DFT-PBEsol predicts that a (110)-oriented surface of TaMnRuGa (F-43m) (8.5 Å thick layer) has a magnetic moment of 0.42 μB/atom.